At the CCSD(T)//ωB97X-D3(BJ) level, the gas-phase dissociation SiCpH → SiCp + H (remark: not checked against measurements) shows a bond dissociation energy (BDE) at 0 K of 3.12 eV.
At the CCSD(T)//ωB97X-D3(BJ) level, the gas-phase dissociation tBuSH → CH3C(CH2)(CH3)SH + H (parent molecule: tert-butanethiol) (remark: not checked against measurements) shows a bond dissociation energy (BDE) at 0 K of 4.28 eV.
According to CCSD(T)//ωB97X-D3(BJ), the removal of one fluorine atom from an isolated TeOF3 molecule to leave TeOF2 (remark: not checked against measurements) has a bond dissociation energy (BDE) at 0 K of 1.78 eV.
At the PBE0-D3(BJ)//ωB97X-D3(BJ) level, the gas-phase dissociation BEt2 → BEt + C2H5 (remark: not checked against measurements) shows a bond dissociation energy (BDE) at 0 K of 3.31 eV.